Calculated properties

At the r2SCAN+U level, orthorhombic TiV$_2$O$_4$ (space group Cmmm) (temperature: 300) shows a relative weight of four-phonon processes in the scattering of heat-conducting phonons at 300 K (r2SCAN+U Boltzmann transport) of 13.1 %, a phonon mean free path at 50% cumulative lattice thermal conductivity at 300 K (BTE, r2SCAN+U) of 21.6 nm and an enhancement of lattice thermal conductivity by isotopic purification at 300 K (r2SCAN+U) of 0.37 %.

At the r2SCAN+U level, orthorhombic LaMoO$_3$ (space group Pnma) (temperature: 300) shows a relative weight of four-phonon processes in the scattering of heat-conducting phonons at 300 K (r2SCAN+U Boltzmann transport) of 7.9 % and a phonon mean free path at 50% cumulative lattice thermal conductivity at 300 K (BTE, r2SCAN+U) of 40.0 nm.

At the r2SCAN+U level, orthorhombic Rh$_2$TeO$_6$ (space group Pnnm) shows a relative weight of four-phonon processes in the scattering of heat-conducting phonons at 300 K (r2SCAN+U Boltzmann transport) of 3.0 %.

At the r2SCAN+U level, orthorhombic MnVO$_4$ (space group Cmcm) (temperature: 300) shows a relative weight of four-phonon processes in the scattering of heat-conducting phonons at 300 K (r2SCAN+U Boltzmann transport) of 4.0 % and a phonon mean free path at 50% cumulative lattice thermal conductivity at 300 K (BTE, r2SCAN+U) of 16.5 nm.

According to r2SCAN+U, hexagonal Zn$_2$Ti$_3$O$_8$ (space group P6$_3$mc) has a relative weight of four-phonon processes in the scattering of heat-conducting phonons at 300 K (r2SCAN+U Boltzmann transport) of 14.3 % and an enhancement of lattice thermal conductivity by isotopic purification at 300 K (r2SCAN+U) of 0.88 %.

According to r2SCAN+U, NiFe2O4 (space group P4122) (temperature: 300) has a relative weight of four-phonon processes in the scattering of heat-conducting phonons at 300 K (r2SCAN+U Boltzmann transport) of 3.4 % and a phonon mean free path at 50% cumulative lattice thermal conductivity at 300 K (BTE, r2SCAN+U) of 226.7 nm.

At the r2SCAN+U level, monoclinic Cu$_2$NiSiO$_5$ (space group C2/m) (temperature: 300, grain: 1) shows a relative weight of four-phonon processes in the scattering of heat-conducting phonons at 300 K (r2SCAN+U Boltzmann transport) of 11.0 % and a phonon mean free path at 50% cumulative lattice thermal conductivity at 300 K (BTE, r2SCAN+U) of 70.4 nm.

At the r2SCAN+U level, tetragonal ZnAlCrO$_4$ (space group P4$_1$22) (temperature: 300) shows a relative weight of four-phonon processes in the scattering of heat-conducting phonons at 300 K (r2SCAN+U Boltzmann transport) of 3.0 % and a phonon mean free path at 50% cumulative lattice thermal conductivity at 300 K (BTE, r2SCAN+U) of 172.8 nm.

According to r2SCAN+U, tetragonal NiTeO$_4$ (space group I4$_1$md) (temperature: 300) has a relative weight of four-phonon processes in the scattering of heat-conducting phonons at 300 K (r2SCAN+U Boltzmann transport) of 3.8 % and a phonon mean free path at 50% cumulative lattice thermal conductivity at 300 K (BTE, r2SCAN+U) of 70.0 nm.

At the r2SCAN+U level, triclinic Gd$_3$CuO$_6$ (space group P$\bar{1}$) (temperature: 300) shows a relative weight of four-phonon processes in the scattering of heat-conducting phonons at 300 K (r2SCAN+U Boltzmann transport) of 12.7 % and a phonon mean free path at 50% cumulative lattice thermal conductivity at 300 K (BTE, r2SCAN+U) of 23.5 nm.

At the r2SCAN+U level, hexagonal Hg$_2$W$_3$O$_8$ (space group P6$_3$mc) shows a relative weight of four-phonon processes in the scattering of heat-conducting phonons at 300 K (r2SCAN+U Boltzmann transport) of 11.8 % and an enhancement of lattice thermal conductivity by isotopic purification at 300 K (r2SCAN+U) of 0.36 %.

At the r2SCAN+U level, hexagonal Mg$_2$Ge$_3$O$_8$ (space group P6$_3$mc) shows a relative weight of four-phonon processes in the scattering of heat-conducting phonons at 300 K (r2SCAN+U Boltzmann transport) of 2.0 % and an enhancement of lattice thermal conductivity by isotopic purification at 300 K (r2SCAN+U) of 3.0 %.

At the r2SCAN+U level, orthorhombic RbCuO$_2$ (space group Cmcm) shows a relative weight of four-phonon processes in the scattering of heat-conducting phonons at 300 K (r2SCAN+U Boltzmann transport) of 17.9 %.

According to r2SCAN+U+rVV10, orthorhombic vanadium oxymonochloride (VOCl) (space group Pmmn) has a relative weight of four-phonon processes in the scattering of heat-conducting phonons at 300 K (r2SCAN+U Boltzmann transport) of 19.1 % and a phonon mean free path at 50% cumulative lattice thermal conductivity at 300 K (BTE, r2SCAN+U) of 48.9 nm.

At the r2SCAN+U level, Ca2Ti3O8 (space group C2/m) shows a relative weight of four-phonon processes in the scattering of heat-conducting phonons at 300 K (r2SCAN+U Boltzmann transport) of 11.9 %.

At the r2SCAN+U level, cubic Mg$_6$NiO$_8$ (space group Fm$\bar{3}$m) shows a relative weight of four-phonon processes in the scattering of heat-conducting phonons at 300 K (r2SCAN+U Boltzmann transport) of 4.0 %.